Calculated properties

Calculations on the gas-phase reaction NiCl2(NMe3) → NiCl2 + NMe3 with CCSD(T)//PBE0-D3(BJ) (remark: the program warned about an electronic state) yield a BDE at 298 K of 148.5 kJ mol⁻¹.